Simulation summary

Q: What does DFT-r2SCAN give for V3B2 in contact with c-BN(001)?
A: The interface energy per unit area is 3.99 J/m^2.

Q: What does DFT-r2SCAN give for Sc3Si5 in contact with Si(100), with Se segregation?
A: The interface energy per unit area is 0.68 J/m^2.

Task: estimate the DFT-r2SCAN result for Be in contact with diamond(110).
Answer: interface energy per unit area 3.53 J/m^2

Task: estimate the DFT-r2SCAN result for K in contact with AlN(0001).
Answer: interface energy per unit area 1.95 J/m^2

Q: What does DFT-r2SCAN give for ScGe in contact with InGaAs2(110)?
A: The interface energy per unit area is 0.12 J/m^2.

Q: What does DFT-r2SCAN give for Hf3Si2 in contact with Si(100), with In segregation?
A: The interface energy per unit area is 1.17 J/m^2.

Q: What does DFT-r2SCAN give for NbO in contact with BeTe(110)?
A: The interface energy per unit area is -0.94 J/m^2.

Task: estimate the DFT-r2SCAN result for NbGa3 in contact with F-terminated diamond(100).
Answer: interface energy per unit area -2.92 J/m^2

Task: estimate the DFT-r2SCAN result for FeZn13 on Si(110).
Answer: interface energy per unit area 1.14 J/m^2

Task: estimate the DFT-r2SCAN result for ScRe2 in contact with α-Ga2O3(0001).
Answer: interface energy per unit area -3.26 J/m^2

Q: What does DFT-r2SCAN give for TiTe in contact with 6H-SiC(000-1)?
A: The interface energy per unit area is 1.48 J/m^2.

Task: estimate the DFT-r2SCAN result for ScNi2 on 3C-SiC(001).
Answer: interface energy per unit area 1.52 J/m^2

Task: estimate the DFT-r2SCAN result for Dy on BeTe(110).
Answer: interface energy per unit area -2.04 J/m^2

Q: What does DFT-r2SCAN give for Ti5Ge3 on AlN(10-10)?
A: The interface energy per unit area is 2.17 J/m^2.

Q: What does DFT-r2SCAN give for NbC in contact with InGaAs2(110)?
A: The interface energy per unit area is 0.83 J/m^2.

Q: What does DFT-r2SCAN give for Ru in contact with 6H-SiC(000-1)?
A: The interface energy per unit area is 1.30 J/m^2.